First-principles data

HSE06 on r²SCAN geometries predicts that an In atom (neighbours O at 2.14, 2.14, 2.15, 2.17 and 2.25 Å; nearest metal In at 3.19 Å; 4.31 Å from the defect) at an O vacancy holding one H (charge 0; as H on metal; the missing O was bonded to 1 In, 1 Ga and 1 Zn; nearest metals Ga at 1.8 Å, In at 2.0 Å, Zn at 2.5 Å, Zn at 2.8 Å and Ga at 3.6 Å) in am-InGaZnO4 (remark: not checked against measurements; a learned potential made the glass; it may ionize in a larger cell; this method's Ga and In couplings were 30 to 70% too small in two measured radicals; the isotropic part lacks core polarization; this form is never the stable one in HSE06) has a ¹¹⁵In Fermi contact hyperfine coupling of 82.0 MHz, a smallest-magnitude eigenvalue of the In-115 hyperfine matrix of 81.0 MHz, an A_mid(¹¹⁵In) (hyperfine principal value of intermediate magnitude) of 81.0 MHz and a principal value of A(¹¹⁵In) with the largest magnitude of 85.0 MHz. DFT-r2SCAN gives an In atom (neighbours O at 2.09, 2.11, 2.15, 2.17 and 2.34 Å; nearest metal Ga at 3.04 Å; 4.83 Å from the defect) at an O vacancy holding two H (charge +1; as H2; the missing O was bonded to 1 In, 1 Ga and 1 Zn; nearest metals Ga at 2.0 Å, Zn at 2.0 Å, In at 2.9 Å, Ga at 3.1 Å and Ga at 3.2 Å) in amorphous oxide with a metal composition of In:Ga:Zn = 1:2:1 (remark: not checked against measurements; a learned potential made the glass; this method's Ga and In couplings were 30 to 70% too small in two measured radicals; the isotropic part lacks core polarization; this form is never the stable one in HSE06) a ¹¹⁵In Fermi contact hyperfine coupling of 115 MHz, a smallest-magnitude eigenvalue of the In-115 hyperfine matrix of 114 MHz, an A_mid(¹¹⁵In) (hyperfine principal value of intermediate magnitude) of 115 MHz and a principal value of A(¹¹⁵In) with the largest magnitude of 117 MHz.